First-principles data

## NaYMgWO6 (P21)
r2SCAN results
G: 78 GPa
Young's modulus: 197 GPa

## ZrW2B6 (R-3m)
r2SCAN results
G: 233 GPa
Young's modulus: 555 GPa